First-principles data

| formula | space group | system | theory | remark | smallest-magnitude principal value of the ²⁹Si hyperfine tensor [MHz] | ²⁹Si hyperfine parameter A_2 (principal values ordered by magnitude) [MHz] | ²⁹Si principal hyperfine coupling constant of largest magnitude [MHz] |
|---|---|---|---|---|---|---|---|
| Si (silicon) | - | Al substitutional next to an interstitial Cr atom, charge 0, spin 5/2, about C3v symmetry, nucleus: Si with 3 Si at 2.34 to 2.39 Å, 1 Al at 2.48 Å and 1 Cr at 2.73 Å, 2.73 Å from the atom with the most spin, mean of 3 alike | HSE06 hybrid DFT | the isotropic part lacks core polarization | -1.90 | 2.47 | 3.07 |
| α-quartz silica | P3_221 | Sn dopant on a Si site next to an O vacancy, charge +1, spin 1/2, about C1 symmetry, nucleus: Si with 4 O at 1.60 to 1.62 Å, 3.29 Å from the atom with the most spin | HSE06 hybrid DFT | this charge is never the stable one; the isotropic part lacks core polarization | -14.9 | -15.0 | -20.5 |
| 4H-silicon carbide | P6_3mc | Cl dopant on a C site, 4H polytype, charge 0, spin 1/2, on the hexagonal site of C, about Cs symmetry, nucleus: Si with 3 C at 1.83 Å, 1 Cl at 2.51 Å and 3 Si at 2.63 to 2.64 Å, with the most spin | HSE06 hybrid DFT | the isotropic part lacks core polarization | -99.1 | -99.1 | -240 |
| β-silicon nitride | - | As dopant on a Si site, charge -2, spin 1/2, about C1 symmetry, nucleus: Si with 4 N at 1.71 to 1.77 Å, 3.11 Å from the atom with the most spin | HSE06 hybrid DFT | this charge is never the stable one; the isotropic part lacks core polarization | -15.0 | -15.3 | -18.3 |